Simulation summary

Compound, Symmetry, System, Functional, Result
SnSi6C, P3m1, at 5 GPa, GFN1-xTB (tight binding), lowest optical phonon at the zone centre (negative if imaginary) -60.33 cm⁻¹
ThAg2K2S4, C2/m, [100] axis strained uniaxially by -1.6%, DFT (r2SCAN), lowest optical phonon at the zone centre (negative if imaginary) 57.47 cm⁻¹
ordered Sn1.5Si1.5Pb, Amm2, at 1 GPa, MACE-MPA-0 (machine-learned potential), lowest optical phonon at the zone centre (negative if imaginary) 22.41 cm⁻¹
In4PN2Sb, P-4m2, -, hybrid DFT (HSE06), lowest optical phonon at the zone centre (negative if imaginary) 38.00 cm⁻¹
CdPb3Se2Te2, R3m, lattice fixed to that of Hg3CdSe2Te2, DFT-PBEsol, lowest optical phonon at the zone centre (negative if imaginary) -37.07 cm⁻¹
ZnAu2Cu, P4mm, -, PET-OMat-S (machine-learned potential), lowest optical phonon at the zone centre (negative if imaginary) 67.78 cm⁻¹
rhombohedral tungsten disulphide, -, +1.2% shear deformation between [11-20] and [1-100], GFN1-xTB (tight binding), lowest optical phonon at the zone centre (negative if imaginary) 308.2 cm⁻¹
ZnCoRhV, I-4m2, at 20 GPa, hybrid DFT (HSE06), lowest optical phonon at the zone centre (negative if imaginary) 210.7 cm⁻¹
Al2ZnSc3, P4/mmm, under biaxial strain of -3% in the (110) plane, DFT (r2SCAN), lowest optical phonon at the zone centre (negative if imaginary) 127.4 cm⁻¹
ZnCdSi2SbP3, P1, at 2 GPa, DFT-PBEsol, lowest optical phonon at the zone centre (negative if imaginary) 60.97 cm⁻¹
ZnCd3Se3Te, Cm, [100] axis strained uniaxially by +0.75%, DFT-PBEsol, lowest optical phonon at the zone centre (negative if imaginary) 28.86 cm⁻¹
Ga5InAs6, P3m1, -, PET-OMat-S+D3(BJ) (machine-learned potential), lowest optical phonon at the zone centre (negative if imaginary) 31.48 cm⁻¹; mean lattice thermal conductivity at 300 K 13.57 W/(m K); lattice thermal conductivity across the c axis at 300 K 15.66 W/(m K); lattice thermal conductivity along the c axis at 300 K 9.408 W/(m K); mean lattice thermal conductivity at 300 K with a single isotope of each element 13.71 W/(m K)
In2Tl2Rb3CsTe4, Pm, -, DFT (r2SCAN), lowest optical phonon at the zone centre (negative if imaginary) 20.27 cm⁻¹
Ge2Si7C, R3m, -, DFT-PBEsol, lowest optical phonon at the zone centre (negative if imaginary) 60.07 cm⁻¹
TiNbCAs, P63mc, -, hybrid DFT (HSE06), lowest optical phonon at the zone centre (negative if imaginary) 121.4 cm⁻¹
Ga2AgAu2La, P-3m1, -, DFT-PBEsol, lowest optical phonon at the zone centre (negative if imaginary) 50.43 cm⁻¹; resistivity from phonons at 300 K (in the basal plane) 29.48 μΩ cm; resistivity from phonons at 300 K (along c) 101.6 μΩ cm; electron-phonon coupling constant λ 0.911; electrons' mean free path at 300 K 3.964 nm